Q: What does r2SCAN+rVV10 give for a surface Co atom (bonded to 9 Co, and to 2 C of the adsorbate; 0.1 Å above the adsorbate-free surface's top heavy atom) beside intact adsorbed hexafluorobutadiene on Co(0001) (clean surface) (1.19 nm⁻² coverage)?
A: The minimum bond distance r_min(Co–Co) is 2.43 Å, the longest Co–Co bond length is 2.53 Å, the minimum substrate–adsorbate bond length d(Co–C) is 1.90 Å and the d_max(Co–C_ads) is 2.13 Å.